{"formula": "the reaction Al(C2H5)3* + RhF6* → Al(C2H5)3F* + RhF5* on Al/Rh-terminated RhAl(110)", "xc": "r2SCAN+rVV10//rev-vdW-DF2", "remark": "this method puts whole depositions too far uphill; a bond is so stretched that an adsorbate may be little more than its pieces", "ΔE_rxn (species adsorbed separately) [eV]": -4.23}
{"formula": "β-Si3N4", "case": "Y substituting for Si (Y_Si), energetically preferred configuration in each charge state", "xc": "hybrid DFT (HSE06)", "remark": "not checked against measurements", "defect relaxation volume for q = 0 [Å3]": 17.3}
{"formula": "2H-MoS2", "sg": "P63/mmc", "case": "Au substituting for Mo (Au_Mo)", "xc": "DD-RSH-CAM", "remark": "a charge may not be stable; a lower state may be missing", "minimum stable charge state [e]": -2}
{"formula": "Ru segregated at the Σ5 (210)[001] symmetric tilt grain boundary in fcc Ir", "case": "substituted for the most compressed Ir atom, one solute atom per 0.83 nm² of grain boundary", "xc": "DFT (r2SCAN)", "remark": "this method missed its lab check", "segregation energy ΔE_seg from a bulk Ir substitutional site (negative if bound) [eV]": 0.01}